First-principles data

At the r²SCAN+D3(BJ) level, Ga4Al4TeSe7 (space group P3m1) (-1% strain applied along the [11-20] axis) (remark: without LO-TO splitting) shows a highest-frequency Γ mode without LO–TO splitting of 461 cm^-1.
At the r²SCAN+D3(BJ) level, TiAs2O6Cl2 (space group P-3) shows a min. optical phonon freq. at Γ (imag. as negative) of 70.10 cm^-1, an average electronic part of the relative permittivity of 3.016, an isotropically averaged refractive index n(λ → ∞) of 1.737 and a double refraction (ne − no) of -0.050.
At the DFT-HSE06 level, Y2LuInO (space group P4/mmm) (at 15 GPa) (remark: without LO-TO splitting) shows a highest-frequency Γ mode without LO–TO splitting of 507 cm^-1.
According to SG4, RbLi5Bi2 (space group P3m1) has a formation energy of -0.4 eV atom⁻¹.
At the BEEF-vdW level, W4Rh (space group I4/mmm) shows a D(E) averaged from about 0.2 eV below to about 0.2 eV above EF of 1.357 states/eV per atom.
According to WC, MgCd3S2Se2 (space group R3m) has an average volume per atom of 21 Å^3/atom.
According to DFT-HSE06, Rb2HfCl2I4 (space group C2/m) (+1% uniaxial strain along [100]) has a maximum distance from Cl to its first-shell neighbors of 2.428 Å.
According to EAM (force field), TiAu5 (space group Cmmm) (15 GPa) has an average volume per atom of 16 Å^3/atom.
At the DFT-HSE06 level, EuFeGe3 (space group I4mm) shows a D(E) averaged from about 0.2 eV below to about 0.2 eV above EF of 0.355 states/eV per atom, an electron spin polarization in an energy window around EF of -8.77 % and a maximum spin magnetic moment on a single atom of 6.896 Bohr magnetons.
According to DFT-r2SCAN, LaCoPoO6 (space group P312) ((0001)-plane biaxial strain: +4.5%, cell clamped out of plane) has a min. optical phonon freq. at Γ (imag. as negative) of 91.30 cm^-1.
According to HSE06+D3(BJ), Ti3Te2 (space group I4/mmm) has a calculated E_gap of 0.0 eV.
At the DFT-HSE06 level, Ba4SbI2Cl3 (space group Cm) (remark: doubtful: the cell and its end members may not have kept one structure) shows an E_mix (ref. Ba4SbI5 and Ba4SbCl5, both C2/m) of 18.49 meV/atom.